Computed values

Task: estimate the MACE-MPA-0 (machine-learned potential) result for ordered GeS0.4Se0.6 [C2/m].
Answer: bulk modulus B 64 GPa